First-principles data

Within HSE06+D3(BJ), 1T-niobium(IV) selenide (+1.8% shear, axes [11-20] and [0001]) is found to have a softest optical mode frequency at q = 0 (negative if unstable) of 159.5 cm⁻¹.